Calculated properties

| Compound | Theory | Result |
|---|---|---|
| coherent epitaxial V film on Ni(110) | r2SCAN+rVV10 | ε<sub>xx</sub> = ε<sub>yy</sub> relative to fcc (110) at equal atomic volume (positive = tension) -7.5 % |
| coherent epitaxial Rh film on Ir(100) | r2SCAN+rVV10 | biaxial misfit strain relative to the film's own fcc (100) plane (tensile positive) 1.2 % |
| coherent epitaxial Zn film on Ta(100) | r2SCAN+rVV10 | coherency strain relative to bcc (100) with the same volume per atom (tensile positive) 7.9 % |
| pseudomorphic Co on bare θ-TaN(0001), ending in Ta | r2SCAN+rVV10 | equibiaxial mismatch strain ε<sub>xx</sub> = ε<sub>yy</sub> relative to the film's own hcp (0001) (tensile > 0) 18.9 % |
| coherent epitaxial Ru film on Ni(100) | r2SCAN+rVV10 | ε<sub>xx</sub> = ε<sub>yy</sub> relative to fcc (100) at equal atomic volume (positive = tension) -8.1 % |
| coherent epitaxial Ta film on Ir(100) | r2SCAN+rVV10 | biaxial misfit strain relative to the film's own bcc (100) plane (tensile positive) -17.7 %; ε<sub>xx</sub> = ε<sub>yy</sub> relative to fcc (100) at equal atomic volume (positive = tension) -7.6 % |
| pseudomorphic Zr film on TiN(111), with the next N layer fully replaced by O | r2SCAN+rVV10 | equibiaxial mismatch strain ε<sub>xx</sub> = ε<sub>yy</sub> relative to the film's own hcp (0001) (tensile > 0) -7.6 % |
| coherent epitaxial Pt film on Al(100) | r2SCAN+rVV10 | biaxial misfit strain relative to the film's own fcc (100) plane (tensile positive) 1.6 % |
| pseudomorphic Zr film on the bare TaC(100) surface | r2SCAN+rVV10 | ε<sub>xx</sub> = ε<sub>yy</sub> relative to fcc (100) at equal atomic volume (positive = tension) -1.7 % |
| coherent epitaxial Cu film on Rh(100) | r2SCAN+rVV10 | biaxial misfit strain relative to the film's own fcc (100) plane (tensile positive) 6.4 % |
| pseudomorphic Rh on Al(100) | r2SCAN+rVV10 | biaxial misfit strain relative to the film's own fcc (100) plane (tensile positive) 5.3 % |
| coherent epitaxial Co film on Zn(0001) | r2SCAN+rVV10 | equibiaxial mismatch strain ε<sub>xx</sub> = ε<sub>yy</sub> relative to the film's own hcp (0001) (tensile > 0) 5.3 % |
| pseudomorphic Pd film on the bare TaC(100) surface | r2SCAN+rVV10 | biaxial misfit strain relative to the film's own fcc (100) plane (tensile positive) 14.5 %; coherency strain relative to bcc (100) with the same volume per atom (tensile positive) 2.0 % |
| coherent epitaxial Mg film on Zr(0001) | r2SCAN+rVV10 | equibiaxial mismatch strain ε<sub>xx</sub> = ε<sub>yy</sub> relative to the film's own hcp (0001) (tensile > 0) 1.8 % |
| coherent epitaxial Cu film on Ru(0001) | r2SCAN+rVV10 | biaxial misfit strain relative to the film's own fcc (111) plane (tensile positive) 7.1 % |
| pseudomorphic Co on Cu(110) | r2SCAN+rVV10 | ε<sub>xx</sub> = ε<sub>yy</sub> relative to fcc (110) at equal atomic volume (positive = tension) 2.3 % |
| pseudomorphic Ru/ML-WS<sub>2</sub>, where ML denotes a single layer of WS<sub>2</sub> | r2SCAN+rVV10 | equibiaxial mismatch strain ε<sub>xx</sub> = ε<sub>yy</sub> relative to the film's own hcp (0001) (tensile > 0) 17.6 % |
| pseudomorphic Pd on Au(111) | r2SCAN+rVV10 | biaxial misfit strain relative to the film's own fcc (111) plane (tensile positive) 5.4 % |
| coherent epitaxial Mg film on Ti(0001) | r2SCAN+rVV10 | equibiaxial mismatch strain ε<sub>xx</sub> = ε<sub>yy</sub> relative to the film's own hcp (0001) (tensile > 0) -7.8 % |
| coherent epitaxial Al film on Zr(0001) | r2SCAN+rVV10 | biaxial misfit strain relative to the film's own fcc (111) plane (tensile positive) 14.6 % |
| pseudomorphic Ti on Fe(100) | r2SCAN+rVV10 | ε<sub>xx</sub> = ε<sub>yy</sub> relative to fcc (100) at equal atomic volume (positive = tension) -1.4 % |
| coherent epitaxial Pt film on Rh(111) | r2SCAN+rVV10 | biaxial misfit strain relative to the film's own fcc (111) plane (tensile positive) -3.5 % |
| pseudomorphic Re film on the bare MgO(100) surface | r2SCAN+rVV10 | coherency strain relative to bcc (100) with the same volume per atom (tensile positive) -3.7 % |
| pseudomorphic Ag film on the bare TaC(100) surface | r2SCAN+rVV10 | biaxial misfit strain relative to the film's own fcc (100) plane (tensile positive) 9.2 %; coherency strain relative to bcc (100) with the same volume per atom (tensile positive) -2.7 % |